First-principles data

At the DFT (r2SCAN) level, indium vanadate-I shows an elastic shear modulus of 41 GPa and a modulus of elasticity in tension of 113 GPa.
At the DFT (r2SCAN) level, orthorhombic PtLaSi2 [Cmcm] shows a formation energy from the elements of -1.10 eV/atom.
According to DFT (r2SCAN), the orthorhombic MoGdB4(211) surface [Pbam] has a vacuum work function of 3.92 eV.
At the r²SCAN+rVV10 level, triclinic Tl3GeTe3 [P-1] shows an elongation of the equilibrium morphology of 1.03, an equilibrium crystal shape (ECS) flatness of 1.079, an area fraction of the dominant facet family in the Wulff shape of 19 %, an average surface energy γ_avg of the Wulff particle of 0.26 J m⁻², an energy of formation of a 5 nm nanocrystal of -0.211 eV/atom and a degree of sphericity of the equilibrium crystal habit of 0.92.
According to r²SCAN+rVV10, trigonal Sn5Li13 [P-3m1] has a bulk modulus B of 32 GPa.
According to DFT (r2SCAN), orthorhombic Ga2Mg4Ba [Cmmm] has an elastic shear modulus of 28 GPa and a modulus of elasticity in tension of 68 GPa.
According to DFT (r2SCAN), hexagonal Nb3Sn5O12F [P63/m] has a net magnetic moment μ of 0.00 Bohr magnetons per atom.
According to a hydrogen-like model (on r²SCAN+rVV10's band mass), P on the Te site in orthorhombic Zn4CdTe4Se [Imm2] (remark: a hydrogen-like estimate) has an acceptor ionization energy ΔE_A from the valence band edge of 0.04 eV and a depth of the defect's deepest level from the nearer band edge of 0.04 eV.